First-principles data

Within r²SCAN, the (11-20) surface plane of GaMn4C2As (P-6m2) (slab thickness = 7.3 Å) (remark: doubtful) is found to have a WF of 4.41 eV.
Within r²SCAN, Zn substituting for Sn in Sc4Au3Sn (R-3m) (1 in 4) is found to have an average DOS within approximately ±0.4 eV of the Fermi level of 0.711 states/eV per atom.